Computed values

Formula  Space group  System  Functional  Remark  Result
Cd4SSe3  P3m1  neutral sulfur self-interstitial, 32-atom cell, from the pure elements  r²SCAN+rVV10  doubtful: it includes the strain energy of another functional's geometry  ΔE_f 1.06 eV
NiAl7  I4/mmm  -  DFT-PBEsol  -  C33 181.0 GPa; C44 58.58 GPa
TiNiGe(100) surface  Pnma  12.4 Å film  PW91  -  electron work function 2.98 eV
SnGeSi14  R3  -  WC  -  calculated E_g 0.00 eV